DFT results

Compound, Symmetry, Case, Functional, Remark, Result
Pb4 S3 Se2 Sn1, Imm2, -2% equibiaxial strain in (100), PBEsol, -, minimum optical phonon frequency ω_min at the Γ point (imaginary modes negative) -58.95 cm⁻¹
Ca1 O8 Re2, P-3m1, in the unit cell of CaMn2O8, PET-OMat-S+D3(BJ) (machine-learned potential), -, minimum optical phonon frequency ω_min at the Γ point (imaginary modes negative) 51.59 cm⁻¹
Ir7 Ti1, Fm-3m, +1% equibiaxial strain in (001), GFN1-xTB (tight binding), -, minimum optical phonon frequency ω_min at the Γ point (imaginary modes negative) 78.75 cm⁻¹
L10 InMg, -, -, r2SCAN, -, minimum optical phonon frequency ω_min at the Γ point (imaginary modes negative) 140.1 cm⁻¹
rock-salt ZrN, Fm-3m, "-2.4% biaxial strain in the (111) plane, other dimensions held", PBEsol, -, minimum optical phonon frequency ω_min at the Γ point (imaginary modes negative) 550.8 cm⁻¹
ordered GaP0.6Sb0.4, R3m, -, PBEsol, -, "minimum optical phonon frequency ω_min at the Γ point (imaginary modes negative) 35.75 cm⁻¹; κ_l,avg (300 K) 17.09 W/(m·K); κ_L (⊥ c, 300 K) 20.23 W/(m·K); isotropic average of the lattice thermal conductivity tensor at 300 K in the absence of isotopic disorder 17.51 W/(m·K)"
P2 Sc3 Se2, C2/m, -, PBEsol, -, minimum optical phonon frequency ω_min at the Γ point (imaginary modes negative) 98.58 cm⁻¹
Cs4 Li4 Se1 Te3, I4mm, -, PBEsol, -, minimum optical phonon frequency ω_min at the Γ point (imaginary modes negative) 44.40 cm⁻¹; average electronic part of the relative permittivity 4.793; zero-frequency electronic refractive index (directional average) 2.189; signed birefringence (n_ε − n_ω) -0.102
Ag1 Sb1 Sn2, R-3m, -, PET-OMat-S (machine-learned potential), -, minimum optical phonon frequency ω_min at the Γ point (imaginary modes negative) 72.27 cm⁻¹
Mo2C, P-3m1, -, r2SCAN, -, minimum optical phonon frequency ω_min at the Γ point (imaginary modes negative) 192.6 cm⁻¹
AuLi3, Pm-3m, -, MACE-MPA-0 (machine-learned potential), -, minimum optical phonon frequency ω_min at the Γ point (imaginary modes negative) 169.3 cm⁻¹
In7N3Sb4, R3, -, PET-OMat-S (machine-learned potential), -, minimum optical phonon frequency ω_min at the Γ point (imaginary modes negative) 41.30 cm⁻¹
Au2 Ga2 S1 Se3, C2, -, r2SCAN, doubtful: this method may have relaxed the cell to another structure than the given one, minimum optical phonon frequency ω_min at the Γ point (imaginary modes negative) 41.69 cm⁻¹
Br2 Cl1 Nb1 O1, C2, -, r2SCAN+D3(BJ)-ATM, -, minimum optical phonon frequency ω_min at the Γ point (imaginary modes negative) 37.18 cm⁻¹; average electronic part of the relative permittivity 4.195; zero-frequency electronic refractive index (directional average) 2.048
ordered Sn0.5Si0.125Ge0.375, P3m1, -, PET-OMAD-S (machine-learned potential), -, minimum optical phonon frequency ω_min at the Γ point (imaginary modes negative) 31.94 cm⁻¹
PbBrI, R-3m, +1% biaxial strain in the (0001) plane, HSE06+D3, -, minimum optical phonon frequency ω_min at the Γ point (imaginary modes negative) 12.37 cm⁻¹